According to LAK, NaZn2BO3F2 (space group R-3c) (at 5 GPa) (remark: doubtful: it includes the strain energy of another functional's geometry) has an enthalpy relative to the R32 structure of -0.030 meV/atom.